We ran HSE06 (partly with r²SCAN force constants) + T-matrix on a substitutional Ge impurity at the Si site in 4H-SiC (space group #186) (4H polytype, hexagonal (h) Si site, neutral) (remark: not checked against measurements) and found that its resonant phonon-scattering frequency is 6.2 THz.